Computed values

DFT (PBEsol) gives ordered In0.4Ga0.4Al0.2As in R3m (uniaxially strained by +1% along [11-20], zero transverse strain) a calculated band gap of 0.0 eV.
DFT (PBE) gives sudburyite (PdSb) in P63/mmc (+1.5% biaxial strain in the (10-10) plane) a lowest optical phonon at the zone centre (negative if imaginary) of 78.34 cm⁻¹.